DFT results

When the point defect Ir_Sc^0 in tetragonal Ir9Sc2Zr (space group P4/mmm) (24-atom supercell, referenced to the pure elements) is calculated with r2SCAN+D3(BJ)+SOC (remark: doubtful: it includes the strain energy of another functional's geometry), the energy of formation is 2.41 eV.